DFT results

r2SCAN meta-GGA gives the ordered In0.5Ga0.5Te(11-20) surface (R-3m, #166) (film thickness 8.5 Å) an electronic density of states near the Fermi level (within about 0.2 eV) of 0.353 states/eV per atom.
DFT-LDA predicts that a neutral N vacancy in rock-salt ZrN (Fm-3m) (32-atom cell) has an electronic density of states near the Fermi level (within about 0.4 eV) of 0.361 states/eV per atom.